DFT results

According to r2SCAN+U+rVV10, KMoCl5 in C2/c has a nearest neighbours (Mo–Cl) of 2.35 Å and a nearest neighbours (K–Cl) of 3.07 Å. According to r²SCAN, N6 Ti4 Y1 in Cmcm, #63 has a nearest neighbours (Ti–N) of 1.90 Å and a nearest neighbours (Y–N) of 2.31 Å. According to r²SCAN, C1 N2 O1 Sc4 in I4/mmm, #139 has a nearest neighbours (Sc–C) of 2.23 Å, a nearest neighbours (Sc–N) of 2.26 Å and a nearest neighbours (Sc–O) of 2.26 Å. At the r2SCAN+rVV10 level, La4 Se3 in R-3m, #166 shows a nearest neighbours (La–Se) of 3.01 Å. According to r2SCAN+rVV10, GST-124 (GeSb₂Te₄) in R3m, #160 has a nearest neighbours (Ge–Te) of 2.82 Å and a nearest neighbours (Sb–Te) of 2.99 Å. At the r2SCAN+rVV10 level, Cs3Tb2DyS6 in C2/m shows a nearest neighbours (Dy–S) of 2.76 Å, a nearest neighbours (Tb–S) of 2.77 Å and a nearest neighbours (Cs–S) of 3.46 Å. At the r²SCAN level, Ca1 Cu2 O3 in Pmmn, #59 shows a nearest neighbours (Cu–O) of 1.87 Å and a nearest neighbours (Ca–O) of 2.23 Å. According to r²SCAN, Al1 La1 Si2 in P-3m1, #164 has a nearest neighbours (Si–Si) of 2.41 Å, a nearest neighbours (Al–Si) of 2.51 Å and a nearest neighbours (La–Si) of 3.15 Å. At the r²SCAN level, Gd2Si2O7 in P21/c shows a nearest neighbours (Si–O) of 1.60 Å and a nearest neighbours (Gd–O) of 2.28 Å. At the r²SCAN level, Ca5 Cu6 O12 in P2/c, #13 shows a nearest neighbours (Cu–O) of 1.82 Å and a nearest neighbours (Ca–O) of 2.30 Å. At the r2SCAN+U level, Ga2 Mg1 O8 V3 in C2/m, #12 shows a nearest neighbours (Ga–O) of 1.86 Å, a nearest neighbours (V–O) of 2.00 Å and a nearest neighbours (Mg–O) of 2.05 Å. According to r2SCAN+rVV10, TlSe-type In₀.₅Ga₀.₅Te in I4/mcm, #140 has a nearest neighbours (Ga–Te) of 2.65 Å and a nearest neighbours (In–In) of 3.37 Å. According to r²SCAN, orthorhombic perovskite ytterbium orthochromite has a nearest neighbours (Cr–O) of 1.96 Å and a nearest neighbours (Yb–O) of 2.21 Å. According to r²SCAN, paraelectric barium monoaluminate has a nearest neighbours (Al–O) of 1.74 Å and a nearest neighbours (Ba–O) of 2.89 Å. At the r2SCAN+U level, Gd1 O3 V1 in Pnma, #62 shows a nearest neighbours (V–O) of 1.98 Å and a nearest neighbours (Gd–O) of 2.28 Å. According to r²SCAN, Hf1 O8 Sr6 in Fm-3m, #225 has a nearest neighbours (Hf–O) of 2.13 Å and a nearest neighbours (Sr–O) of 2.53 Å. At the r²SCAN level, yttrium polyphosphate (YP₃O₉) in P2₁/m, #11 shows a nearest neighbours (P–O) of 1.48 Å and a nearest neighbours (Y–O) of 2.23 Å. According to r2SCAN+rVV10, Ca1 La1 Ni1 Si1 in R3m, #160 has a nearest neighbours (Ni–Si) of 2.33 Å, a nearest neighbours (La–Ni) of 3.02 Å and a nearest neighbours (Ca–Si) of 3.03 Å. According to r2SCAN+U, Mn2As2O7 in C2/m has a nearest neighbours (As–O) of 1.68 Å and a nearest neighbours (Mn–O) of 2.13 Å. At the r²SCAN level, Al1 N2 Zr3 in P6₃/mmc, #194 shows a nearest neighbours (Zr–N) of 2.28 Å and a nearest neighbours (Al–Zr) of 2.97 Å. According to r2SCAN+rVV10, Cl9 In2 Ta3 in C2/m, #12 has a nearest neighbours (Ta–Cl) of 2.46 Å and a nearest neighbours (In–Cl) of 2.90 Å. At the r²SCAN level, wurtzite-derived Zn₂PN₃ shows a nearest neighbours (P–N) of 1.61 Å and a nearest neighbours (Zn–N) of 2.00 Å. At the r²SCAN level, delafossite AgAlO2 in R-3m shows a nearest neighbours (Al–O) of 1.92 Å and a nearest neighbours (Ag–O) of 2.11 Å. At the r2SCAN+U+rVV10 level, MnGe3Br8 in R-3m shows a nearest neighbours (Mn–Br) of 2.71 Å and a nearest neighbours (Ge–Br) of 2.80 Å.